DFT results

When the ordered Al0.5Ga0.5P (001) surface in Pmmn, no. 59 (21.6 Å thin film) is calculated with RPBE (remark: doubtful: it includes the strain energy of another functional's geometry), the surface energy is 0.33 J/m².
When the (001) surface of PbCl2-type ThS2 in Pnma (8.6 Å film) is calculated with r2SCAN+D3(BJ) (remark: doubtful: it includes the strain energy of another functional's geometry), the surface energy is 0.74 J/m².